DFT results

With TASK, we obtain for interstitial O near the interface of amorphous Al2O3 on amorphous SiO2 (5.5 Å into the amorphous SiO2 from interface 1, bonded to 2 Si at charge +1, bonded to 2 Si at charge -2) (remark: one site in one model; includes a wider rearrangement of the stack; the defect moves or rebonds away from this site; not converged with the cell's size; its depth differs with its charge; the same calculation in HSE06 missed its lab check) a transition level above valence band of amorphous Al2O3 (0/-2) of 0.51 eV.

Calculations on the adsorbed product of the step O-ZnEt* + H2O2 → O-Zn(OEt)* + H2O (earlier: ZnEt2 binds at O-H and loses Et as C2H6) on hydroxylated wurtzite ZnO(0001) surface with 5.6 OH per nm² in bridge sites (adsorbed at a surface density of 0.92 × 10¹⁴ per cm²) with r2SCAN on r2SCAN+rVV10 geometries (remark: the slab has an unscreened polarization field; the product may have lower forms) yield a shift of the vacuum level by the adsorbate (relative to the adsorbate-free surface) of 1.39 eV.

Calculations on the reaction CoH(PF3)4* → Co(PF3)4* + H* on Si-terminated CoSi2(111) precovered with 4.0 CH3 per nm² (1.49 nm² cell) with harmonic transition-state theory on RPBE//rev-vdW-DF2 (remark: the saddle has no imaginary mode on a rigid slab; may be too fast, as any rise to the separated fragments isn't counted) yield a log10 of the reaction probability per collision from the gas (300 °C, if the layer doesn't block it) of -16.3.

With RPBE on r2SCAN geometries, we obtain for interstitial Ta in Mo3Si (Pm-3n) (remark: not checked against measurements; it pushes an atom of Mo off its site) a solution energy (against bulk Ta) of 6.65 eV.